One NH3 molecule in a-SiCN:H with 21 at.% H (modeled as Si₄₆N₃₂C₂₆H₂₈) (bottleneck in one amorphous cell, ringed by 9 Si, 3 C and 6 N atoms, centred 1.9 Å from the closest atom of the unperturbed matrix, shortest contact d(H–H) = 1.66 Å, at the TS) was studied in r2SCAN+rVV10 (remark: the glass is a bond-switching model; for the intact gas, which may also react with the glass), where its harmonic wavenumber of the guest with the glass held still (highest mode) equals 3630 cm-1, its harmonic wavenumber of the guest with the glass held still (2nd highest mode) equals 3570 cm-1, its harmonic wavenumber of the guest with the glass held still (3rd highest mode) equals 3450 cm-1, its harmonic wavenumber of the guest with the glass held still (4th highest mode) equals 1640 cm-1, its harmonic wavenumber of the guest with the glass held still (5th highest mode) equals 1560 cm-1 and its harmonic wavenumber of the guest with the glass held still (6th highest mode) equals 970 cm-1.
One CH4 molecule in compacted amorphous SiO₂ (TS geometry at one supercell's bottleneck, ringed by 9 Si and 9 O atoms and centred 2.17 Å from the nearest atom of the empty host, with a closest H–O contact of 2.05 Å) was studied in r2SCAN+rVV10 (remark: the glass is a bond-switching model), where its harmonic wavenumber of the guest with the glass held still (7th highest mode) equals 1400 cm-1, its harmonic wavenumber of the guest with the glass held still (8th highest mode) equals 1370 cm-1, its harmonic wavenumber of the guest with the glass held still (9th highest mode) equals 1310 cm-1, its harmonic wavenumber of the guest with the glass held still (10th highest mode) equals 680 cm-1, its harmonic wavenumber of the guest with the glass held still (11th highest mode) equals 550 cm-1 and its harmonic wavenumber of the guest with the glass held still (12th highest mode) equals 500 cm-1.
One H2O molecule in OSG (SiCOH) with a Si-CH₂-Si to Si-O-Si ratio of 1:3 (Si₃₂C₁₆O₄₈H₃₂ cell) (transition-state structure in a ring of 9 Si, 1 C and 8 O atoms at the bottleneck of a single cell, with a closest contact of 1.68 Å (H–O), centered 2.16 Å from the nearest atom in the unperturbed amorphous network) was studied in r2SCAN+rVV10 (remark: the glass is a bond-switching model), where its harmonic wavenumber of the guest with the glass held still (7th highest mode) equals 340 cm-1 and its harmonic wavenumber of the guest with the glass held still (8th highest mode) equals 260 cm-1.
Within r2SCAN+rVV10, one H2 molecule in porous organosilicate glass (SiCOH) with a CH3:Si ratio of 2:3 (Si₂₇C₁₈O₄₅H₅₄ model) (at the transition state in the bottleneck of one cell, centered 2.78 Å from the nearest atom of the unperturbed glass, shortest contact H···H 2.83 Å) (remark: the glass is a bond-switching model; a lower path may be missing) is found to have a harmonic wavenumber of the guest with the glass held still (highest mode) of 4390 cm-1 and a harmonic wavenumber of the guest with the glass held still (2nd highest mode) of 150 cm-1.
One NH3 molecule in amorphous Si₄₂C₁₀O₆₄ cell representing H-free SiOC with 9 at.% C (static, min.-energy site, 1 cell, d(center–nearest atom) = 2.31 Å in pristine glass, min. contact d(N···Si) = 2.00 Å) was studied in r2SCAN+rVV10 (remark: the glass is a bond-switching model; for the intact gas, which may also react with the glass), where its harmonic wavenumber of the guest with the glass held still (7th highest mode) equals 840 cm-1, its harmonic wavenumber of the guest with the glass held still (8th highest mode) equals 760 cm-1, its harmonic wavenumber of the guest with the glass held still (9th highest mode) equals 400 cm-1, its harmonic wavenumber of the guest with the glass held still (10th highest mode) equals 330 cm-1, its harmonic wavenumber of the guest with the glass held still (11th highest mode) equals 200 cm-1 and its harmonic wavenumber of the guest with the glass held still (12th highest mode) equals 140 cm-1.
Within r2SCAN+rVV10, one He atom in amorphous organosilicate dielectric (SiCOH) containing one -CH3 group per silicon atom (simulated as Si₂₂C₂₂O₃₃H₆₆) (static, min.-energy site, 1 cell, d(center–nearest atom) = 2.59 Å in pristine glass, min. contact d(He···H) = 2.63 Å) (remark: the glass is a bond-switching model) is found to have a harmonic wavenumber of the guest with the glass held still (highest mode) of 120 cm-1, a harmonic wavenumber of the guest with the glass held still (2nd highest mode) of 100 cm-1 and a harmonic wavenumber of the guest with the glass held still (3rd highest mode) of 60 cm-1.
One Kr atom in borophosphosilicate glass (Si₂₈B₆P₄O₇₅, B:P:Si = 3:2:14) (static, min.-energy site, 1 cell, d(center–nearest atom) = 2.9 Å in pristine glass, min. contact d(Kr···O) = 3.12 Å) was studied in r2SCAN+rVV10 (remark: the glass is a bond-switching model), where its harmonic wavenumber of the guest with the glass held still (highest mode) equals 80 cm-1, its harmonic wavenumber of the guest with the glass held still (2nd highest mode) equals 70 cm-1 and its harmonic wavenumber of the guest with the glass held still (3rd highest mode) equals 50 cm-1.
One HF molecule in hydrogenated amorphous carbon (a-C:H) with 36% H (modelled as C96H54) (at one cell's lowest site, centred 2.1 Å from the nearest atom of the undisturbed glass, closest contact H to C 1.97 Å, at rest) was studied in r2SCAN+rVV10 (remark: the glass is a bond-switching model), where its harmonic wavenumber of the guest with the glass held still (highest mode) equals 3320 cm-1, its harmonic wavenumber of the guest with the glass held still (2nd highest mode) equals 700 cm-1, its harmonic wavenumber of the guest with the glass held still (3rd highest mode) equals 610 cm-1, its harmonic wavenumber of the guest with the glass held still (4th highest mode) equals 170 cm-1, its harmonic wavenumber of the guest with the glass held still (5th highest mode) equals 160 cm-1 and its harmonic wavenumber of the guest with the glass held still (6th highest mode) equals 80 cm-1.
One CH4 molecule in Si₄O₅N₂ with an amorphous structure (static, min.-energy site, 1 cell, d(center–nearest atom) = 2.63 Å in pristine glass, min. contact d(H···O) = 2.17 Å) was studied in r2SCAN+rVV10 (remark: a learned potential made the glass), where its harmonic wavenumber of the guest with the glass held still (highest mode) equals 3230 cm-1, its harmonic wavenumber of the guest with the glass held still (2nd highest mode) equals 3180 cm-1, its harmonic wavenumber of the guest with the glass held still (3rd highest mode) equals 3140 cm-1, its harmonic wavenumber of the guest with the glass held still (4th highest mode) equals 3040 cm-1, its harmonic wavenumber of the guest with the glass held still (5th highest mode) equals 1560 cm-1 and its harmonic wavenumber of the guest with the glass held still (6th highest mode) equals 1560 cm-1.
Within r2SCAN+rVV10, one CO2 molecule in a-SiCN:H with 39 at.% H (modeled as Si₃₆N₂₂C₂₈H₅₄) (at the transition state in the bottleneck of one simulation cell, centered 1.9 Å from the nearest atom of the unperturbed glass, shortest contact C···H 2.02 Å) (remark: the glass is a bond-switching model; for the intact gas, which may also react with the glass) is found to have a harmonic wavenumber of the guest with the glass held still (highest mode) of 2390 cm-1, a harmonic wavenumber of the guest with the glass held still (2nd highest mode) of 1340 cm-1, a harmonic wavenumber of the guest with the glass held still (3rd highest mode) of 620 cm-1, a harmonic wavenumber of the guest with the glass held still (4th highest mode) of 540 cm-1, a harmonic wavenumber of the guest with the glass held still (5th highest mode) of 210 cm-1 and a harmonic wavenumber of the guest with the glass held still (6th highest mode) of 180 cm-1.
Within r2SCAN+rVV10, one NO molecule in hydrogenated amorphous silicon nitride (a-SiN:H, 20 at.% H, Si₄₄N₆₂H₂₆ supercell) (most stable site in a single supercell, center 1.69 Å from the nearest unperturbed host atom, shortest guest–host distance d(N–N) = 2.11 Å, static) (remark: the glass is a bond-switching model; the search can miss sites where the gas takes an electron or reacts) is found to have a harmonic wavenumber of the guest with the glass held still (highest mode) of 1730 cm-1, a harmonic wavenumber of the guest with the glass held still (2nd highest mode) of 440 cm-1, a harmonic wavenumber of the guest with the glass held still (3rd highest mode) of 240 cm-1, a harmonic wavenumber of the guest with the glass held still (4th highest mode) of 150 cm-1, a harmonic wavenumber of the guest with the glass held still (5th highest mode) of 110 cm-1 and a harmonic wavenumber of the guest with the glass held still (6th highest mode) of 80 cm-1.
One HF molecule in H-containing amorphous SiBCN (8 at.% H, simulated as Si₂₈B₂₄N₅₄C₈H₁₀) (static, min.-energy site, 1 cell, d(center–nearest atom) = 1.91 Å in pristine glass, min. contact d(H···N) = 1.51 Å) was studied in r2SCAN+rVV10 (remark: the glass is a bond-switching model; for the intact gas, which may also react with the glass), where its harmonic wavenumber of the guest with the glass held still (highest mode) equals 2200 cm-1, its harmonic wavenumber of the guest with the glass held still (2nd highest mode) equals 1160 cm-1, its harmonic wavenumber of the guest with the glass held still (3rd highest mode) equals 1060 cm-1, its harmonic wavenumber of the guest with the glass held still (4th highest mode) equals 260 cm-1, its harmonic wavenumber of the guest with the glass held still (5th highest mode) equals 180 cm-1 and its harmonic wavenumber of the guest with the glass held still (6th highest mode) equals 110 cm-1.